With hybrid DFT (HSE06), we obtain for monoclinic MoLuO<sub>4</sub> [P2/c] a calculated least direct gap of 1.82 eV. With hybrid DFT (HSE06), we obtain for rhombohedral ordered Cd<sub>0.8</sub>Zn<sub>0.2</sub>S [R3m] a calculated least direct gap of 2.23 eV and a calculated band gap with spin-orbit coupling of 2.21 eV. With hybrid DFT (HSE06), we obtain for SrHf(BO3)2 [R-3] a calculated least direct gap of 7.18 eV. With hybrid DFT (HSE06), we obtain for orthorhombic GaCd<sub>2</sub>CuSe<sub>4</sub> [Pmn2<sub>1</sub>] a calculated least direct gap of 1.34 eV and a calculated band gap with spin-orbit coupling of 1.25 eV. With hybrid DFT (HSE06), we obtain for rhombohedral ScGaB<sub>2</sub>O<sub>6</sub> [R-3] a calculated least direct gap of 6.73 eV. Calculations on orthorhombic RbPO<sub>3</sub> [Pnma] with hybrid DFT (HSE06) yield a calculated least direct gap of 6.58 eV, a calculated band gap with spin-orbit coupling of 6.58 eV, a density of 2.99 g/cm³ and an energy above competing phases of 9 meV/atom. With DFT (r2SCAN), we obtain for tetragonal Zn<sub>2</sub>HgMgS<sub>4</sub> [I-4] a calculated least direct gap of 1.97 eV. With hybrid DFT (HSE06), we obtain for double perovskite TiMgNd<sub>2</sub>O<sub>6</sub> (remark: 4f levels left out) a calculated least direct gap of 5.12 eV.